DFT results

SiO₂/Si(110) interface, added Sb atom (bonded to 2 O at 1.94 to 1.95 Å and 1 Si at 2.62 Å; 1.7 Å into the amorphous SiO2 from the interface) at a Si dangling bond (backed by two O and one Si) with Sb in place of the Si (charge 0; 1.7 Å into the amorphous SiO2 from the interface) in a stack; PBEsol ΔSCF on HSE06 geometries (remark: atoms' shifts narrowly missed their lab check; one small model of the interface); difference of the Sb 3d binding energy from that of gaseous SbH3 (the solid's counted from the valence band maximum of Si, and the gas's from the vacuum level) -6.18 eV